formula & symmetry & case & method & remark & isotropic ¹⁹F hyperfine coupling constant [MHz] & ¹⁹F axial hyperfine parameter (A∥ − a$_{iso}$)/2 [MHz] & net spin within the atom's Voronoi cell [electrons] \\
\hline
monoclinic ZrO$_2$ & P2$_1$/c & F–Ga complex (FO–GaZr), charge -1, spin 1/2, on the O site with 3 Zr at a mean 2.09 Å, about C1 symmetry, nucleus: F with 2 Zr at 2.09 to 2.21 Å, part of the defect, 2.43 Å from the atom with the most spin & DD-PBE0 on HSE06 geometries & this charge is never the stable one & 446 & 32.7 & 0.046 \\